Simulation summary

Int-1 of uncatalysed aqueous hydrolysis of Ge–Si in the SiGe model cluster Ge(SiH3)(OH)F–SiH3, 3 further explicit waters, in pure water, associative path; at this point: adduct | ωB97M-V/SMD//B3LYP-D4 | Wiberg bond index of the Ge–Si bond to the leaving group 0.94 | q_IAO(central Ge) 0.89 e | charge of the departing Si atom in the intrinsic atomic orbital basis 0.42 e
first intermediate in the aqueous oxidation of the Ge-Si bond of Ge(OH)3-SiH3 (a cluster model of SiGe) by peracetic acid with HF, 3 further explicit waters, etchant at 1 mol/L, its parts already together, multistep oxidation; at this point: adduct | ωB97M-V/SMD//B3LYP-D4 | Wiberg bond index of the Ge–Si bond to the leaving group 0.90 | q_IAO(central Ge) 1.34 e | charge of the departing Si atom in the intrinsic atomic orbital basis 0.40 e | Ge-F Wiberg bond order (new bond) 0.36
first TS on the Ge–Si cleavage pathway for water attack on the SiGe model cluster GeH2(SiH3)-SiH3 in aqueous solution, 4 further explicit waters, in pure water, direct path with no adduct; at this point: 2 Ge-O bonds form and Ge-Si breaks | ωB97M-V/SMD//B3LYP-D4 (remark: a structure keeps a stray imaginary mode) | Wiberg bond index of the Ge–Si bond to the leaving group 0.05 | q_IAO(central Ge) 0.61 e | charge of the departing Si atom in the intrinsic atomic orbital basis -0.25 e